DFT results

Zn3Pt2Pd in No. 123 by DFT-r2SCAN -> cell volume per atom 14 Å^3/atom
TaAmF7 in No. 11 by DFT-r2SCAN -> cell volume per atom 13 Å^3/atom